We ran DFT (LDA) on polar orthorhombic (Pca21) ZrO2 with Ga on 3.12% of the cation sites and Ta on 3.12% of the cation sites (stress-free, one quasi-random Zr30GaTaO64 cell, uniform polarization reversal with oxygen crossing the cation planes, through Pbcm) (remark: not checked against measurements) and found that its switching barrier is 127.1 meV per formula unit, its energy of the reversed state relative to the start, with the dopants left in place is -0.9 meV per formula unit and its spontaneous polarization (half the charge switched along c) is 68.6 μC/cm².

When polar orthorhombic (Pca21) ZrO2 with Te on 3.12% of the cation sites (stress-free, one quasi-random Zr31TeO64 cell, uniform polarization reversal with oxygen crossing the cation planes, through Pbcm) is calculated with DFT-r2SCAN (remark: not checked against measurements), the switching barrier is 148.3 meV per formula unit, the energy of the reversed state relative to the start, with the dopants left in place is 0.0 meV per formula unit and the spontaneous polarization (half the charge switched along c) is 69.4 μC/cm².

When Hf$_{0.5}$Zr$_{0.5}$O$_{2}$:Ga (Pca2₁, 6.25% cation-site substitution, 1.56% of O sites vacant for charge balance) (uniform switching through the tetragonal structure, (001) film, ε$_{biax}$ = -2%, one quasirandom Hf$_{15}$Zr$_{15}$Ga$_{2}$O$_{63}$ cell) is calculated with HSE06 on r2SCAN+rVV10 geometries (remark: not checked against measurements), the switching barrier is 51.7 meV per formula unit.

We ran r2SCAN+rVV10 on wurtzite Al$_{0.67}$Sc$_{0.33}$N in which Mg replaces 4.17% of the cations and O replaces 4.17% of the anions (zero external stress, single Al$_{30}$Sc$_{16}$Mg$_{2}$N$_{46}$O$_{2}$ SQS cell, concerted ferroelectric switching via layered hexagonal geometry) (remark: not checked against measurements) and found that its switching barrier is 69.9 meV per formula unit and its energy of the reversed state relative to the start, with the dopants left in place is 6.1 meV per formula unit.